Computed values

additional platinum atom in the amorphous Si₂N₂O matrix, for q = +2, averaged over cells with only the lowest-energy site of each counted
functional: r2SCAN meta-GGA
remark: this method missed its lab check; a learned potential made the glass; the guest binds to a flaw of the glass in some cells
distance from Pt to its nearest atom: 2.04 Å